## the reaction SiCl2I* → SiClI* + Cl* on Si-terminated HfSi(210) (axes b < c < a)
harmonic transition-state theory on RPBE//rev-vdW-DF2 results
log10 of the forward rate constant in s⁻¹ (200 °C): 11.9
log10 of the forward rate constant in s⁻¹ (300 °C): 12.1
log10 of the forward rate constant in s⁻¹ (400 °C): 12.2
log10 of the backward rate constant in s⁻¹ (300 °C, per site at unit coverages): 8.8

## a free-standing (001) film of 6 cation layers cut from antipolar orthorhombic (Pbca) Hf0.5Zr0.5O2, indexed on a 10.0 × 5.2 × 5.1 Å cell, Hf and Zr in alternate planes, with 5 H2O taken up on each face per 53 Å² cell
one-shot HSE06 on r2SCAN+rVV10 orbitals and geometries results
remark: the same calculation in r2SCAN+rVV10 missed its lab check
surface energy (mean of both faces, relative to the crystal and free H2O at 0 K): -0.25 J/m²
energy change from the bare film (per H2O taken up, negative if favorable): -1.312 eV

## polar orthorhombic (Pca21) Hf0.5Zr0.5O2 with Ca on 3.12% of the cation sites and compensating vacancies on 1.56% of the O sites, clamped to the polar phase's (001) plane at +1% biaxial strain, in its own lowest orientation, one quasi-random Zr16Hf15CaO63 cell
PBEsol results
remark: not checked against measurements
energy relative to the polar Pca21 film: -5.3 meV per formula unit

## wurtzite GaN (P63mc), Na on Ga's site, net spin 2 μB at charge 0 and 1 μB at charge -1
HSE06 results
remark: the carrier changes its orbital on the way; from an extrapolated curve; such barriers missed their lab check, and real ones can be far lower
classical capture barrier from the configuration-coordinate curves (hole capture at charge -1): 0.14 eV